Simulation summary

Compound	Symmetry	System	Method	Remark	Result
monoclinic ZrO2	P21/c	Sr on Zr's site next to a vacancy of O, charge +1, spin 1/2, on the O site with 3 Zr at a mean 2.09 Å, about C1 symmetry, nucleus: Zr with 7 O at 2.04 to 2.19 Å, 2.17 Å from the atom with the most spin	DD-PBE0 on HSE06 geometries	this charge is never the stable one	e²qQ/h (⁹¹Zr) -25.6 MHz; Voronoi spin population of the atom -0.015 electrons
HfZrO4	No. 7	tungsten-on-hafnium substitution paired with a magnesium-on-hafnium substitution (W(Hf)–Mg(Hf)), polar orthorhombic phase, Hf and Zr in alternate (001) planes, charge -1, spin 1/2, about C1 symmetry, nucleus: Zr with 7 O at 2.02 to 2.26 Å, 3.44 Å from the atom with the most spin	DD-PBE0 on HSE06 geometries	not checked against measurements; the sign means little, as η is near 1	e²qQ/h (⁹¹Zr) -21.7 MHz